SrCaMoO₅ (C2)
functional: r2SCAN
cell volume per atom: 13.0 A^3/atom

HfNbMnFe3 (R3m)
functional: r2SCAN
total magnetic moment per atom: 1.26 μB per atom

LaNbF₇ (C2/m)
functional: r2SCAN+rVV10
ΔH_f: -3.80 eV/atom

LaTiAs₂ (Cmcm)
functional: r2SCAN+rVV10
total magnetic moment per atom: 0.00 μB per atom